First-principles data

| compound | case | functional | remark | initial-state O 1s binding-energy shift (relative to its element's mean in the defect-free film) [eV] | initial-state O 1s binding-energy shift (relative to the same atom without the defect) [eV] |
|---|---|---|---|---|---|
| non-crystalline InGaZnO4 | O atom (neighbours Ga at 1.86 Å (which has 4 O), Zn at 2.03 Å (5 O), In at 2.20 Å (6 O), In at 2.31 Å (6 O); 3.73 Å from the defect) at an O vacancy holding one H (charge +1; as H on metal; the missing O was bonded to 1 In, 2 Ga and 1 Zn; nearest metals Zn at 2.0 Å, Ga at 2.2 Å, In at 2.3 Å, Zn at 3.3 Å and Ga at 3.4 Å) | r²SCAN | not checked against measurements; a learned potential made the glass; includes a lasting rearrangement of the glass; without the cell's charged background, about 0.2 eV higher per unit of positive charge; with the core hole its sign may differ | 0.17 | -0.46 |